Within WC, 3C-SiC (remark: doubtful: it includes the strain energy of another functional's geometry) is found to have a relative energy vs. the R3m polymorph of 0.91 meV atom⁻¹.